La3BiO6 (R-3, rhombohedral), point defect Pr_La, on 1 of 12 sublattice sites
functional: r2SCAN
total magnetic moment per cell: 2 μ_B
largest on-site spin moment: 1.900 μ_B

scheelite ZrGeO4, point defect Ag_Ge, on 1 of 4 sublattice sites
functional: MS2
total magnetic moment per cell: 1 μ_B
largest on-site spin moment: 0.272 μ_B

Ca3InN3 (Cmcm, orthorhombic), point defect N_i^0, 28 atoms per supercell
functional: WC
total magnetic moment per cell: 0.999 μ_B

VMoO5 (P4/n, tetragonal), point defect Hf_Mo, on 1 of 4 sublattice sites
functional: HSE06
remark: doubtful: a missing or small moment may come from starting with too little spin, or none
total magnetic moment per cell: 0.000 μ_B
largest on-site spin moment: 0.000 μ_B

LuVO4 (C2/c, monoclinic), point defect Ga_V, on 1 of 4 sublattice sites
functional: PBEsol+SOC
total magnetic moment per cell: 1.995 μ_B
largest on-site spin moment: 0.497 μ_B
max. abs. orbital moment on a single atom: 0.010 μ_B

SnF3 (Fm-3m, cubic), point defect Al_Sn (site 2 of 2), on 1 of 8 sublattice sites
functional: mBEEF
remark: doubtful
total magnetic moment per cell: 0.111 μ_B
largest on-site spin moment: 0.053 μ_B

Si2CN4 (Pc, monoclinic), point defect Fe_Si, on 1 of 8 sublattice sites
functional: SCAN
total magnetic moment per cell: 4 μ_B
largest on-site spin moment: 3.735 μ_B

IrCo4Cu3Al8 (Pmm2, orthorhombic), point defect Li_Cu (next to 8 Al, 5 Cu and 1 Ir), on 1 of 6 sublattice sites
functional: PBEsol
remark: doubtful
total magnetic moment per cell: 1.088 μ_B

Li6PO5Cl (F-43m), neutral Cl interstitial, 52-atom cell
functional: r²SCAN+D3(BJ)
total magnetic moment per cell: 1 μ_B
largest on-site spin moment: 0.397 μ_B

Sr2HfPtO6 (C2/m, monoclinic), point defect In_Hf, on 1 of 4 sublattice sites
functional: HISS
remark: doubtful
total magnetic moment per cell: 1 μ_B

CsMnBr3 (P63/mmc, hexagonal), point defect V_Cs^0, 30 atoms per supercell
functional: PBEsol
remark: not the ground state
total magnetic moment per cell: 29 μ_B
largest on-site spin moment: 4.329 μ_B

GaAl4NAs4 (Cm), neutral N vacancy, 50-atom cell
functional: PBEsol
total magnetic moment per cell: 0.969 μ_B
largest on-site spin moment: 0.042 μ_B

LuF3 (Pm-3m), Hf substituting for Lu, 1 in 8
functional: HSE06
remark: doubtful
total magnetic moment per cell: 1 μ_B

K2SrThS4 (P2/m, monoclinic), point defect V_K^0 (site 1 of 2), 48 atoms per supercell
functional: r2SCAN
remark: doubtful
total magnetic moment per cell: 0.443 μ_B
largest on-site spin moment: 0.111 μ_B

Rb2MgCl2I2 (I4/mmm, tetragonal), point defect S_I, on 1 of 10 sublattice sites
functional: PBEsol
total magnetic moment per cell: 1 μ_B
largest on-site spin moment: 0.613 μ_B

Ruddlesden-Popper Sr2TiO4, point defect Lu_Sr, on 1 of 10 sublattice sites
functional: PBEsol
remark: doubtful
total magnetic moment per cell: 0.111 μ_B
largest on-site spin moment: 0.016 μ_B

NaSrLaBr6 (P3), neutral Sr interstitial, 27-atom cell
functional: r2SCAN
total magnetic moment per cell: 0.000 μ_B
largest on-site spin moment: 0.128 μ_B

Li2CoGeS4 (Pc, monoclinic), point defect Cu_Co, on 1 of 4 sublattice sites
functional: PBEsol
total magnetic moment per cell: 9.989 μ_B
largest on-site spin moment: 2.186 μ_B

FeCo3Al2 (P4/mmm), Ni substituting for Co (8-fold site), 1 in 12
functional: PBEsol
total magnetic moment per cell: 20.84 μ_B
largest on-site spin moment: 2.816 μ_B

NaMnCl3 (R-3), neutral Na vacancy, 30-atom cell
functional: rSCAN
total magnetic moment per cell: 29 μ_B
largest on-site spin moment: 4.512 μ_B

Ga3AsSb2 (Pmm2), neutral Sb vacancy (site 2 of 3), 24-atom cell
functional: r2SCAN
remark: doubtful
total magnetic moment per cell: 0.445 μ_B
largest on-site spin moment: 0.056 μ_B

TlIO3 (R3m, rhombohedral), point defect V_I^0, 45 atoms per supercell
functional: r²SCAN+rVV10
total magnetic moment per cell: 1 μ_B
largest on-site spin moment: 0.333 μ_B

Sr3Sn2O7 (Cmcm, orthorhombic), point defect Ag_Sr (8-fold site), on 1 of 6 sublattice sites
functional: r2SCAN
total magnetic moment per cell: 1 μ_B
largest on-site spin moment: 0.318 μ_B

Hf2Zr3CrN6 (P-3m1, trigonal), point defect Mo_Hf, on 1 of 6 sublattice sites
functional: HSE12s
remark: doubtful
total magnetic moment per cell: 8.001 μ_B